{"compound": "Na4MoO2N2", "space_group": "P-1, no. 2", "system": "(011) surface, outermost layer Na, subsurface Na and N", "method": "r²SCAN", "empty surface state depth below E_C [eV]": 0.20, "isotropic part of the surface stress tensor (positive for tension) [N/m]": 0.3}
{"compound": "Bi(TeO3)I", "space_group": "P2_1/c, no. 14", "system": "(210) surface, outermost layer Bi, subsurface BiTeO2", "method": "r2SCAN+rVV10", "empty surface state depth below E_C [eV]": 0.14, "isotropic part of the surface stress tensor (positive for tension) [N/m]": 0.1}
{"compound": "Ba2SrIn2O6", "space_group": "I4/mmm, no. 139", "system": "(101) surface, outermost layer InO, subsurface O", "method": "r²SCAN", "empty surface state depth below E_C [eV]": 0.11, "isotropic part of the surface stress tensor (positive for tension) [N/m]": 1.6}
{"compound": "CuIrF6", "space_group": "P-1, no. 2", "system": "(111) surface, outermost layer a half-occupied layer of F, subsurface 2 F and CuIr", "method": "r²SCAN", "empty surface state depth below E_C [eV]": 0.16, "isotropic part of the surface stress tensor (positive for tension) [N/m]": 0.9}
{"compound": "Ba2CaWN4", "space_group": "Fddd, no. 70", "system": "(001) surface, outermost layer Ba, subsurface Ca", "method": "r²SCAN", "empty surface state depth below E_C [eV]": 0.66, "isotropic part of the surface stress tensor (positive for tension) [N/m]": 0.2}
{"compound": "beta-C2S", "space_group": "P2_1/c, no. 14", "system": "(010) surface, outermost layer a half-occupied layer of Ca2O2, subsurface CaO2, Si, 2 O, Si, CaO2 and Ca2O2", "method": "r²SCAN", "empty surface state depth below E_C [eV]": 1.51, "isotropic part of the surface stress tensor (positive for tension) [N/m]": 0.6}
{"compound": "Ba4WN4Cl2", "space_group": "P2_1/m, no. 11", "system": "(101) surface, outermost layer Cl (out of BaCl), subsurface a half-occupied layer of Ba, Ba (out of BaCl) and BaN2Cl", "method": "r2SCAN+rVV10", "empty surface state depth below E_C [eV]": 0.54, "isotropic part of the surface stress tensor (positive for tension) [N/m]": 0.5}
{"compound": "Ba2In5P5", "space_group": "Pnma", "system": "(100) surface, ending in Ba over Ba and P", "method": "r2SCAN+rVV10", "empty surface state depth below E_C [eV]": 0.10, "isotropic part of the surface stress tensor (positive for tension) [N/m]": 0.0}
{"compound": "PbZrO3 (lead zirconium oxide)", "space_group": "Amm2, no. 38", "system": "(010) surface, outermost layer O, subsurface PbZrO", "method": "r²SCAN", "empty surface state depth below E_C [eV]": 0.74, "isotropic part of the surface stress tensor (positive for tension) [N/m]": 0.6}
{"compound": "AgMnPO4 (silver manganese phosphate)", "space_group": "P-1, no. 2", "system": "(011) surface, outermost layer 4 O, subsurface Mn", "method": "r2SCAN+U", "empty surface state depth below E_C [eV]": 0.29, "isotropic part of the surface stress tensor (positive for tension) [N/m]": 1.8}
{"compound": "MnFeF5", "space_group": "C2/c, no. 15", "system": "(11-2) surface, outermost layer 2 F, subsurface F", "method": "r2SCAN+U", "empty surface state depth below E_C [eV]": 0.12, "isotropic part of the surface stress tensor (positive for tension) [N/m]": 1.4}
{"compound": "hexagonal antiperovskite Ba3BiN", "system": "(10-10) surface, outermost layer Bi, subsurface Ba", "method": "r2SCAN+rVV10", "empty surface state depth below E_C [eV]": 0.19, "isotropic part of the surface stress tensor (positive for tension) [N/m]": 0.2}
{"compound": "Al4SnO7", "space_group": "Pmn2_1, no. 31", "system": "(110) surface, outermost layer Al, subsurface O", "method": "r²SCAN", "empty surface state depth below E_C [eV]": 0.20, "isotropic part of the surface stress tensor (positive for tension) [N/m]": -0.3}
{"compound": "BaNi3V2O8(OH)2", "space_group": "R-3m, no. 166", "system": "(01-12) surface, outermost layer H, subsurface a half-occupied layer of Ni and O", "method": "r2SCAN+U", "empty surface state depth below E_C [eV]": 0.52, "isotropic part of the surface stress tensor (positive for tension) [N/m]": 0.4}
{"compound": "rock-salt gallium(III) nitride", "system": "(100) surface, outermost layer GaN, subsurface GaN", "method": "r²SCAN", "empty surface state depth below E_C [eV]": 0.48, "isotropic part of the surface stress tensor (positive for tension) [N/m]": 4.3}
{"compound": "Ba4YSbO8", "space_group": "Cmmm", "system": "(101) surface, ending in O over Ba4YSbO6", "method": "r²SCAN", "empty surface state depth below E_C [eV]": 1.05, "isotropic part of the surface stress tensor (positive for tension) [N/m]": 1.3}
{"compound": "AuPO4 (gold(III) phosphate)", "space_group": "C2/c, no. 15", "system": "(11-1) surface, outermost layer O (out of PO2), subsurface PO (out of PO2) and O", "method": "r²SCAN", "empty surface state depth below E_C [eV]": 0.14, "isotropic part of the surface stress tensor (positive for tension) [N/m]": -0.6}
{"compound": "Ga3AlSb4", "space_group": "P-43m, no. 215", "system": "(100) surface, outermost layer a half-occupied layer of Ga, subsurface 2 Sb", "method": "r2SCAN+rVV10", "empty surface state depth below E_C [eV]": 0.24, "isotropic part of the surface stress tensor (positive for tension) [N/m]": 0.3}
{"compound": "Na2Hf(OH)6", "space_group": "R-3", "system": "(10-14) surface, ending in H over OH, NaOH and O", "method": "r2SCAN+rVV10", "empty surface state depth below E_C [eV]": 0.50, "isotropic part of the surface stress tensor (positive for tension) [N/m]": 0.3}
{"compound": "Ag2P2O7", "space_group": "C2/m, no. 12", "system": "(11-1) surface, outermost layer O, subsurface O", "method": "r²SCAN", "empty surface state depth below E_C [eV]": 0.19, "isotropic part of the surface stress tensor (positive for tension) [N/m]": 1.9}
{"compound": "BaCuSeF", "space_group": "P4/nmm, no. 129", "system": "(101) surface, outermost layer Ba, subsurface CuF", "method": "r²SCAN", "empty surface state depth below E_C [eV]": 0.39, "isotropic part of the surface stress tensor (positive for tension) [N/m]": 0.1}
{"compound": "Sr3CaGe2", "space_group": "Ibam, no. 72", "system": "(121) surface, outermost layer Sr, subsurface Sr and SrCa", "method": "r²SCAN", "empty surface state depth below E_C [eV]": 0.11, "isotropic part of the surface stress tensor (positive for tension) [N/m]": 1.1}
{"compound": "Sr2Ga2S5", "space_group": "Pbca", "system": "(001) surface, ending in S over Sr", "method": "r²SCAN", "empty surface state depth below E_C [eV]": 0.20, "isotropic part of the surface stress tensor (positive for tension) [N/m]": 0.4}
{"compound": "Bi2InCrO6", "space_group": "P21/c", "system": "(10-1) surface, ending in O over O", "method": "r2SCAN+U", "empty surface state depth below E_C [eV]": 0.67, "isotropic part of the surface stress tensor (positive for tension) [N/m]": 1.6}